disordered RuO2 layer on Ru(0001), with 3.8 OH per nm² (a model of ruthenium's native oxide), reaction O-H* + SiMe2(NMe2)2 → O-SiMe2(NMe2)* + HNMe2 (SiMe2(NMe2)2 = bis(dimethylamino)dimethylsilane), 1.57 nm² cell by r²SCAN+rVV10 (remark: its electronic state is in doubt; one patch of a glass that a learned potential made) -> H–N separation at the saddle point for the bond that forms 1.03 Å, Si–O separation at the saddle point for the bond that forms 2.25 Å, dTS(O–H) of the bond cleaved in the reaction 2.16 Å, dTS(Si–N) of the bond cleaved in the reaction 1.89 Å, minimum possible magnitude of the transition state's imaginary frequency 43 cm⁻¹
hydroxylated m-ZrO2(001) with 7.5 bridging OH groups per nm², reaction O-H* + O-Hf(NEtMe)3* → (O)2Hf(NEtMe)2* + HNEtMe (later ligand exchange; following O-H* + Hf(NEtMe)4 → O-Hf(NEtMe)3* + HNEtMe; the grafted Hf is bonded to two O and one OH of the surface), 1.07 nm² supercell by r²SCAN+rVV10 -> R(H-N) in the transition-state geometry, new bond 1.54 Å, TS bond length of the O–H bond that is cleaved 1.09 Å, TS bond length of the Hf–N bond that is cleaved 2.20 Å, lower bound on the imaginary mode frequency at the first-order saddle point 434 cm⁻¹